DFT (r2SCAN) gives one additional Cl atom incorporated in an amorphous Ir45Ta55 matrix (average over simulation cells) (remark: not checked against measurements; the glass itself settled at a site, which makes this unsure; a most stable site has a host atom moved to another place, and a lower one may have been missed; a site's energy may be too low, if the glass itself settled; a learned potential made the glass) a ZPE correction to the solution energy at the lowest-energy site, relative to gaseous Cl2 of 0.03 eV.